{"formula": "clean Mo(110)", "case": "reaction MoOF4 → MoOF4* (between the inhibitors) at a full inhibitor layer of butanethiol (bound by BuSH → C4H9S* + ½ H2; 5.9 per nm²), less one molecule per cell,, 1.54 nm² of surface per supercell", "xc": "r2SCAN+rVV10", "remark": "not checked against measurements; other bonds change too; the inhibitors move aside, over an unknown barrier", "reaction energy from the separated reactants to the adsorbed products [eV]": -3.35}
{"formula": "gas-phase dissociative electron attachment e⁻ + HNsBu2 → CH3CH2CH(CH3)NH⁻ + CH3CHCH2CH3", "case": "parent molecule: di-sec-butylamine", "xc": "r2SCAN-D4//ωB97X-D3(BJ)", "remark": "not checked against measurements", "thermodynamic threshold energy at 0 K [eV]": 2.32}
{"formula": "bcc Mo(110) / Al-terminated Cmmm Al2Ti(001) junction", "case": "bottom layer named first, 14:4 surface-cell coincidence, residual strain ≤ 2.4%, close-packed rows at 5° to those of the preceding crystal", "xc": "r²SCAN", "remark": "an idealized interface", "vertical spacing between the top Mo plane and the bottom Al2Ti plane [Å]": 2.24, "shortest Mo-Al distance between the lower Mo and the upper Al2Ti [Å]": 2.55}
{"formula": "titanium trialuminide", "sg": "I4/mmm, no. 139", "case": "D0₂₂ phase", "xc": "RPBE + defect scattering theory", "remark": "not checked against measurements", "residual resistivity per at.% excess Al in the dilute limit, with Al_Ti antisite defects [μΩ-cm]": 28.6, "residual resistivity rise per at.% of Ti above stoichiometry, dilute limit, excess Ti replacing Al on the 2b Wyckoff site [μΩ-cm]": 7.43}
{"formula": "Cl2 on O-terminated TiN(111), with 1 ML O in the next-layer N sites and 1/3 of the O atoms capped by H", "case": "non-dissociative adsorption, θ = 1.08 nm⁻²", "xc": "r2SCAN+rVV10", "remark": "an idealized termination; at best metastable, as a reacted form is lower in r2SCAN+rVV10", "Q_Bader(adsorbate), net [e]": -0.15, "change in work function on adsorption (ΔΦ) [eV]": 0.95}
{"formula": "alpha-cristobalite SiO2 (101) surface carrying 4.9 × 10¹⁴ single silanols/cm²", "case": "band of the Si-O stretch of OH bonded to Si (mixed with the motion of the slab's own bonds; one mode per cell) at the reacting site after the step O-HfCl3* + H2S → O-HfCl2(SH)* + HCl (earlier: HfCl4 binds at O-H and loses Cl as HCl), computational cell 1.6 nm² in area", "xc": "GGA-PBEsol", "remark": "the product may have lower forms", "average bond length for the stretching mode [Å]": 1.624}
{"formula": "α-aluminum oxide", "sg": "R-3c, no. 167", "case": "aluminum self-interstitial, charge 0, spin 1/2, about C3 symmetry, nucleus: Al with 3 O at 1.81 Å, part of the defect and with the most spin", "xc": "HSE", "remark": "the state is in doubt", "²⁷Al quadrupolar coupling constant [MHz]": 5.11, "η": 0.00, "Voronoi spin population of the atom [electrons]": 0.321, "s contribution to the site's PAW-sphere spin magnetisation [electrons]": 0.075, "integrated p spin density inside the atomic PAW sphere [electrons]": 0.081, "d-projected spin magnetization within the atom's PAW sphere [electrons]": 0.038}
{"formula": "AlN (wurtzite), In content 16.7% of all cation sites, adjacent basal planes filled in turn by In", "case": "Al40In8N48 supercell, zero stress", "xc": "GGA-PBEsol", "remark": "not checked against measurements", "a lattice parameter [Å]": 3.177, "c-axis lattice parameter [Å]": 5.138}
{"formula": "dissociative electron capture by gaseous SnH3(SiH3) to give SnH2(SiH3) + H⁻", "xc": "PBE0-D3(BJ)//ωB97X-D3(BJ)", "remark": "not checked against measurements", "thermodynamic threshold energy at 0 K [eV]": 2.44}
{"formula": "HfO2 (amorphous, 6.7 surface OH per nm²)", "case": "F atom (bonded to 2 Hf of the surface) of reacted F2 (split into 2 × F (on Hf)), adsorption density 0.84 nm⁻²", "xc": "HSE06 ΔSCF on r2SCAN+rVV10 geometries", "remark": "its lab check passed, but had no case like this; one small patch, and a learned potential made the glass; other products may be lower", "F 1s core ionization energy (relative to the vacuum level of the surface with no adsorbate, calibrated using one experimental peak) [eV]": 689.33}
{"formula": "gas-phase reaction ZnMeF → ZnMe + F", "xc": "ωB97M(2)//PBE0-D3(BJ)", "bond dissociation enthalpy (BDE) at 298 K [kJ mol⁻¹]": 538.7}
{"formula": "model 2 of an amorphous SiO2 film on amorphous InGaZnO4", "case": "O vacancy with added 2 F (charge 0; 2.0 Å into the amorphous InGaZnO4 from the interface; nearest its centre are F at 1.0 Å, F at 1.6 Å and In at 1.9 Å) in a stack", "xc": "PBEsol on HSE06 geometries", "remark": "atoms' shifts narrowly missed their lab check; one small model of the interface", "initial-state shift in the 2p binding energy of one gallium atom caused by the defect centered 2.9 Å away [eV]": -0.30, "defect-induced initial-state O 1s binding-energy shift for one atom 2.9 Å from the defect center (lower-valued of 2 site types at that distance) [eV]": -0.35, "defect-induced O 1s core-level binding energy shift (initial-state approximation, single atom at 2.9 Å from the defect centre, higher-valued of 2 groups there) [eV]": -0.08, "initial-state shift in the 2p binding energy of one gallium atom caused by the defect centered 3.0 Å away [eV]": 0.03, "defect-induced initial-state O 1s binding-energy shift for one atom 3.2 Å from the defect center (lower-valued of 2 site types at that distance) [eV]": -0.13, "defect-induced O 1s core-level binding energy shift (initial-state approximation, single atom at 3.2 Å from the defect centre, higher-valued of 2 groups there) [eV]": 0.47}
{"formula": "gaseous SiO", "case": "name: silicon monoxide", "xc": "ωB97M-V without VV10//ωB97X-D3(BJ)", "remark": "not checked against measurements", "isotropic static electronic polarizability [Å³]": 4.35}
{"formula": "HZO", "sg": "Pc, no. 7", "case": "zirconium–oxygen divacancy (V_Zr–V_O), polar orthorhombic phase, Hf and Zr in alternate (001) planes, charge -1, spin 1/2, on the O site with 1 Hf and 2 Zr at a mean 2.11 Å, about C1 symmetry, nucleus: O with 2 Zr at 2.07 to 2.15 Å, 1 Hf at 2.19 Å and 1 O at 2.21 Å, 2.21 Å from the atom with the most spin", "xc": "HSE", "remark": "this charge is never the stable one", "¹⁷O principal hyperfine coupling constant (smallest in magnitude) [MHz]": -9.22, "¹⁷O A-tensor eigenvalue of intermediate magnitude [MHz]": -9.41, "principal component of A(¹⁷O) with the largest absolute value [MHz]": -144, "core-polarisation term of the isotropic ¹⁷O HFCC [MHz]": 38.3}
{"formula": "SiOCN (amorphous, 11 at% H, model formula Si40O40N18C10H14)", "case": "reaction Si-N + HCl → Si-Cl + H-N of one molecule with one Si-N bond, for a single 1.72 Å bond selected for its low transition-state energy, attacked Si coordinated by 1 O and 3 N, leaving N by 1 H and 2 Si at 116° and 116° to that bond", "xc": "PBE0-D3(BJ) on r2SCAN+rVV10 geometries", "remark": "not checked against measurements; the glass is a bond-switching model", "energy of the molecular precursor state relative to the gas-phase molecule plus the empty glass [eV]": -0.56}
{"formula": "Ru growth on Ru(0001) by thermal ALD, half-cycle A: Ru(Me-amd)2(CO)2, half-cycle B: H2", "case": "doses: 10 Pa for 2 s then 100 Pa for 10 s, with 5 s purges, Me-amd: N,N'-dimethylacetamidinate", "xc": "a mean-field microkinetic model on r2SCAN+rVV10//rev-vdW-DF2 (worse than guessing on published processes)", "remark": "this model missed its lab check; the model has no sink for the precursor's carbon, so any that stays limits growth", "lower bound of the atomic layer deposition temperature window, scanned over 50–400 °C [°C]": 300}
{"formula": "surface reaction CoH(PF3)3_ads → Co(PF3)3_ads + H_ads on CoAl(110), Al/Co termination", "xc": "harmonic transition-state theory on rev-vdW-DF2", "remark": "this method missed its lab check on barriers; the program warned about an electronic state; a reactant or product has no intact minimum", "log₁₀(k_−1/s⁻¹), reverse step, per site with θ = 1 for each reacting adsorbate, T = 300 °C": 9.2}
{"formula": "reaction Al(iPr-amd)Cl2* → AlCl2* + iPr-amd* on Al-terminated θ-CuAl2(001)", "case": "iPr-amd: N,N'-diisopropylacetamidinate", "xc": "r2SCAN+rVV10//rev-vdW-DF2", "remark": "this method puts whole depositions too far uphill", "reaction energy E_rxn, non-interacting separate adsorbates [eV]": 0.15}
{"formula": "lone Al adatom on a suspended 1H-MoS2 sheet, one layer thick, with a 21.8° tilt boundary of pentagons and heptagons with Mo-Mo bonds", "xc": "HSE06+rVV10 on r2SCAN+rVV10 geometries", "remark": "not checked against measurements; the top is a crossing of two electronic states; a trap on the path costs more to leave; assumes that the spin changes freely; leaving the opening costs more; this method shows no barrier at that structure", "permeation barrier across the sheet, referenced to the landing site [eV]": -0.04}
{"formula": "amorphous InGaZnO_x (In/Ga/Zn molar ratio 2/1/2)", "case": "O atom (bonded to 1 In, 1 Ga and 1 Zn; to 2 In, 1 Ga and 1 Zn without the defect; 2.78 Å from the defect) at an O vacancy (charge +2; the missing O was bonded to 1 In and 3 Zn; nearest metals Zn at 1.8 Å, Zn at 2.7 Å, In at 3.1 Å, Zn at 3.5 Å and Ga at 3.6 Å)", "xc": "r²SCAN", "remark": "not checked against measurements; a learned potential made the glass; includes a lasting rearrangement of the glass; without the cell's charged background, about 0.2 eV higher per unit of positive charge; with the core hole its sign may differ", "initial-state O 1s binding energy relative to the average for oxygen in the defect-free film [eV]": -0.46, "change in the atom's initial-state O 1s binding energy on introducing the defect [eV]": -0.88}
{"formula": "clean Cu(111)", "case": "reaction [C2H3O2]* + AlMe2(OiPr) → Me* + [C2H3O2]AlMe(OiPr)* (AlMe2(OiPr) = isopropoxodimethylaluminium) at a full inhibitor layer of acetic acid (bound by AcOH → C2H3O2* + ½ H2; 6.7 per nm²), 1.48 nm² of surface per supercell", "xc": "optB88-vdW//r2SCAN+rVV10", "remark": "not checked against measurements; from a constrained structure, not a true saddle", "E_TS − E(separated reactants) [eV]": -0.01, "transition-state energy relative to the adsorbed state [eV]": 0.65}
{"formula": "the gas-phase silylation Zn(C2H5)2 + SiH2Cl2 → Zn(SiHCl2)(C2H5) + C2H6", "xc": "r2SCAN-D4//ωB97X-D3(BJ)", "remark": "not checked against measurements", "ΔH‡ (298 K, singlet path, vs. separated reactants) [kJ mol⁻¹]": 128.2}
{"formula": "bare W(110)", "case": "reaction ZrCp(NMe2)3 → Zr(C5H5)(NMe2)2* + NMe2* (ZrCp(NMe2)3 = (cyclopentadienyl)tris(dimethylamido)zirconium), 1.13 nm² cell", "xc": "RPBE//r2SCAN+rVV10", "remark": "r2SCAN+rVV10 missed its lab check on barriers; crowded by its periodic images; the adsorbed molecule has a nearly broken bond", "transition-state energy relative to the adsorbed state [eV]": 1.10}
{"formula": "lead", "sg": "Fm-3m, no. 225", "case": "(9 -1 1)-oriented surface, unreconstructed (100) vicinal", "xc": "r2SCAN+rVV10 on rescaled PBEsol geometries", "remark": "not checked against measurements", "workfunction [eV]": 3.88}